First-principles data

- gaseous HfH(NMe2)3⁻, doublet, anion of: tris(dimethylamido)hydridohafnium: ωB97X-D3(BJ) (remark: more diffuse functions might bind the anion more; the ion is at best metastable) largest angle subtended at Hf by two N atoms 117 deg
- gaseous HfF(NMe2)3⁺, doublet, cation of: tris(dimethylamido)fluorohafnium: ωB97X-D3(BJ) largest angle subtended at Hf by two N atoms 117 deg